DFT results

Sn(iPr)(NMe2)3 adsorbed on hydroxylated α-Al2O3(0001), with 15.3 bridging OH per nm², molecular adsorption, coverage 0.73 nm⁻² / r2SCAN+rVV10 / energy cost of deforming the surface to its adsorbed geometry 0.09 eV / distortion energy of the adsorbate, E_dist,ads 0.32 eV / interaction energy of the deformed adsorbate and surface -1.52 eV / nonlocal dispersion contribution to the adsorption energy -0.69 eV